[r2SCAN] TcCr (Pm-3m, #221): D_calc = 9.49 g/cm3, signed distance to the hull of all other phases (positive above) = 141 meV/atom, cohesion energy = 4.73 eV atom⁻¹, DOS at the Fermi level = 0.94 per eV per atom
[r2SCAN+D4] P2BrCl7 (P21, #4): computed E_g (direct) = 2.78 eV
[PBE] oP10-CrB4: shear modulus G = 263.2 GPa, Young modulus = 596 GPa
[PBE] BiLaBa2Se2 (I4/mmm, #139): formation energy from the elements = -1.70 eV atom⁻¹
[r2SCAN] LuYAu2Si2 (P-6m2): shear modulus G = 62 GPa, Young modulus = 156 GPa
[r2SCAN+rVV10] CrAg2S3 (Cmc21, #36): D_calc = 4.89 g/cm3, signed distance to the hull of all other phases (positive above) = 169 meV/atom, cohesion energy = 3.57 eV atom⁻¹, DOS at the Fermi level = 0.17 per eV per atom
[r2SCAN+U+rVV10] MoTl3Cl5 (C2, #5): computed E_g (direct) = 2.57 eV
[r2SCAN+rVV10] VSbO3 (R-3, #148): formation energy from the elements = -2.07 eV atom⁻¹
[r2SCAN+U] V2BiRbO6 (P4/mmm, #123): computed bandgap energy = 1.42 eV
[a test of r2SCAN+U's magnetic order (no splitting calculated)] CuCrO(AsO4) (C2/c): mean AM spin splitting at the HSE06 level = 0.000 eV
[r2SCAN] VCu3Se4 (P-43m, #215): volume = 21.7 Å^3/atom
[r2SCAN] Bi2RbF7 (C2/m, #12): volume = 17.7 Å^3/atom
[PBE] NbB4 (C2/m, #12): volume = 8.3 Å^3/atom
[r2SCAN] K3SrGaSn3 (Cc): formation energy from the elements = -0.38 eV atom⁻¹
[r2SCAN+rVV10] SnCaO3 (Pnma, #62): D_calc = 5.60 g/cm3, signed distance to the hull of all other phases (positive above) = -31 meV/atom, cohesion energy = 5.42 eV atom⁻¹; vs experiment: density = 5.572 g/cm³ (perovskite type, X-ray cell volume)
[r2SCAN+rVV10] HfCdCu2Te4 (P-42m, #111): formation energy from the elements = -0.49 eV atom⁻¹